Within r2SCAN, hexagonal RhGa [P6₃/mmc, No. 194] is found to have a ρ of 9.37 g/cc, a cohesive energy per atom of 4.63 eV atom⁻¹ and a DOS(E_F) of 0.37 per eV per atom.
orthorhombic YbUO₂N [Pnma, No. 62] was studied in r2SCAN, where its ρ equals 10.53 g/cc, its E_hull (compound itself excluded from the hull) equals 87 meV/atom, its cohesive energy per atom equals 6.45 eV atom⁻¹ and its DOS(E_F) equals 0.50 per eV per atom.
Within PBE, monoclinic silver(II,III) oxide [P2₁/c, No. 14] is found to have a ρ of 6.60 g/cc, an E_hull (compound itself excluded from the hull) of 57 meV/atom, a cohesive energy per atom of 2.90 eV atom⁻¹ and a DOS(E_F) of 0.60 per eV per atom.
Within r2SCAN, cubic K₂NaRhH₆ [Fm-3m, No. 225] is found to have a ρ of 2.70 g/cc, an E_hull (compound itself excluded from the hull) of -1 meV/atom and a cohesive energy per atom of 2.64 eV atom⁻¹.
hexagonal manganese(II) oxide [P6₃/mmc, No. 194] was studied in r2SCAN+U, where its ρ equals 5.35 g/cc and its E_hull (compound itself excluded from the hull) equals 56 meV/atom. Experimentally, MnO (Fm-3m) has a density of 5440 kg/m³, or 5.44 g/cm³ (293 K).
Sr3Tb2Si3O12 [Ia-3d] was studied in HSE06, where its ρ equals 5.32 g/cc.
IrSi3P3 [R3m] was studied in r2SCAN, where its ρ equals 5.18 g/cc, its E_hull (compound itself excluded from the hull) equals 109 meV/atom and its cohesive energy per atom equals 4.89 eV atom⁻¹.
Within r2SCAN+rVV10, monoclinic gadolinium oxyhydroxide [P2₁, No. 4] is found to have a ρ of 6.90 g/cc, an E_hull (compound itself excluded from the hull) of -28 meV/atom and a cohesive energy per atom of 5.91 eV atom⁻¹.
Within r2SCAN+rVV10, ThMn6Sn6 [Immm] is found to have a ρ of 8.24 g/cc, an E_hull (compound itself excluded from the hull) of 17 meV/atom, a cohesive energy per atom of 3.88 eV atom⁻¹ and a DOS(E_F) of 0.82 per eV per atom.
Within r2SCAN+U, trigonal Cs₂Mn₃F₈ [P-3m1, No. 164] is found to have a ρ of 3.44 g/cc.
Within r2SCAN, Cu4BeSe4 [P-42m] is found to have a ρ of 5.97 g/cc, an E_hull (compound itself excluded from the hull) of 110 meV/atom, a cohesive energy per atom of 3.52 eV atom⁻¹ and a DOS(E_F) of 0.52 per eV per atom.
Sr2Sn [Fm-3m] was studied in PBE, where its ρ equals 3.76 g/cc and its cohesive energy per atom equals 2.73 eV atom⁻¹. When Sr2Sn (NiSiTi type, Pnma) is measured, the density is 4.29 g/cm³ (X-ray diffraction).
monoclinic LuHfTaO₆ [Pc, No. 7] was studied in r2SCAN, where its ρ equals 9.91 g/cc and its cohesive energy per atom equals 7.54 eV atom⁻¹.
LiMn2O4 [R3m] was studied in PBE, where its ρ equals 4.31 g/cc and its cohesive energy per atom equals 4.94 eV atom⁻¹. In the lab, LiMn2O4 (spinel, Fd-3m) shows a density of 4.2 g/cm³ (theoretical density).
tetragonal lanthanum diiodide [I4/mmm, No. 139] was studied in r2SCAN+rVV10, where its ρ equals 6.01 g/cc, its E_hull (compound itself excluded from the hull) equals 9 meV/atom, its cohesive energy per atom equals 4.02 eV atom⁻¹ and its DOS(E_F) equals 0.38 per eV per atom.
tetragonal NaMgSb [P4/nmm, No. 129] was studied in PBE, where its ρ equals 3.36 g/cc and its cohesive energy per atom equals 2.28 eV atom⁻¹.
Within r2SCAN, scheelite-type cesium pertechnetate is found to have a ρ of 3.83 g/cc, an E_hull (compound itself excluded from the hull) of 5 meV/atom and a cohesive energy per atom of 4.91 eV atom⁻¹.
orthorhombic KMnO₂ [Pmmn, No. 59] was studied in r2SCAN+rVV10, where its ρ equals 4.06 g/cc, its E_hull (compound itself excluded from the hull) equals 10 meV/atom and its cohesive energy per atom equals 4.55 eV atom⁻¹.
Within rev-vdW-DF2, SrGe2Br6 [R3] is found to have a ρ of 3.96 g/cc.
Within r2SCAN, hexagonal Li₃Yb₃BiSb₂ [P-62m, No. 189] is found to have a ρ of 7.45 g/cc, an E_hull (compound itself excluded from the hull) of -7 meV/atom, a cohesive energy per atom of 3.03 eV atom⁻¹ and a DOS(E_F) of 0.18 per eV per atom.
TlPd2Se3 [P-3m1] was studied in r2SCAN, where its ρ equals 7.66 g/cc, its E_hull (compound itself excluded from the hull) equals -47 meV/atom and its cohesive energy per atom equals 3.43 eV atom⁻¹.
orthorhombic K₂Tl₄Cu₃Cl₁₀ [Pmm2, No. 25] was studied in r2SCAN+rVV10, where its ρ equals 5.10 g/cc, its E_hull (compound itself excluded from the hull) equals 27 meV/atom, its cohesive energy per atom equals 3.17 eV atom⁻¹ and its DOS(E_F) equals 0.24 per eV per atom.
Within r2SCAN, antiperovskite La₃InC is found to have a ρ of 6.23 g/cc, a cohesive energy per atom of 4.82 eV atom⁻¹ and a DOS(E_F) of 0.55 per eV per atom.
Within r2SCAN, orthorhombic LaGdPtTe₃ [Cmcm, No. 63] is found to have a ρ of 8.43 g/cc, an E_hull (compound itself excluded from the hull) of 80 meV/atom and a cohesive energy per atom of 4.84 eV atom⁻¹.
rhombohedral Hf₃Tl [R3m, No. 160] was studied in r2SCAN, where its ρ equals 13.52 g/cc, its E_hull (compound itself excluded from the hull) equals 48 meV/atom, its cohesive energy per atom equals 5.27 eV atom⁻¹ and its DOS(E_F) equals 0.69 per eV per atom.
SrCuAl2Si [P4/nmm] was studied in PBE, where its ρ equals 3.97 g/cc, its cohesive energy per atom equals 3.66 eV atom⁻¹ and its DOS(E_F) equals 0.28 per eV per atom.
cooperite (platinum(II) sulfide) was studied in r2SCAN+D4, where its ρ equals 10.20 g/cc and its E_hull (compound itself excluded from the hull) equals -119 meV/atom. In experiments on PtS (P42/mmc), the density is 10.25 g/cm³.
Within r2SCAN, NaAlGe [P4/nmm] is found to have a ρ of 3.22 g/cc, an E_hull (compound itself excluded from the hull) of -120 meV/atom, a cohesive energy per atom of 3.11 eV atom⁻¹ and a DOS(E_F) of 0.10 per eV per atom.
tetragonal Tl₂AlF₅ [P4/mmm, No. 123] was studied in r2SCAN, where its ρ equals 6.06 g/cc and its cohesive energy per atom equals 4.44 eV atom⁻¹.
tetragonal RbMnAs [P4/nmm, No. 129] was studied in r2SCAN+rVV10, where its ρ equals 4.58 g/cc, its E_hull (compound itself excluded from the hull) equals -153 meV/atom and its cohesive energy per atom equals 3.11 eV atom⁻¹.
Within r2SCAN, orthorhombic FePt₂Cu [Cmmm, No. 65] is found to have a ρ of 15.44 g/cc, a cohesive energy per atom of 5.25 eV atom⁻¹ and a DOS(E_F) of 0.621 per eV per atom. Experimentally, FePt2Cu (tulameenite, P4/mmm) has a density of 15.21 g/cm³.
orthorhombic copper thiophosphate [Pmn2₁, No. 31] was studied in r2SCAN, where its ρ equals 4.24 g/cc, its E_hull (compound itself excluded from the hull) equals -77 meV/atom and its cohesive energy per atom equals 3.73 eV atom⁻¹.